Q: What does DFT (PBE) give for NaLuO2 (R-3m, #166)?
A: The V/N is 13.5 Å^3/atom.

Task: estimate the DFT (PBE) result for a two-dimensional (2D) nanosheet of vanadium(IV) telluride (VTe2).
Answer: maximum local spin moment 0.878 μB

Q: What does DFT (PBEsol) give for ordered Hf0.5Ti1.5N (Amm2, #38) (+1% equibiaxial strain in (010), other strain components zero)?
A: The mean distance to the closest neighbouring atom is 2.104 Å, the shortest N–neighbor distance in the first coordination shell is 2.083 Å and the first-shell N bond distance (max.) is 2.212 Å.

Task: estimate the r2SCAN meta-GGA result for CsNbWO6 (Imma, #74) (+4.5% equibiaxial strain in (100), other strain components zero).
Answer: average electron effective mass 0.84 m_e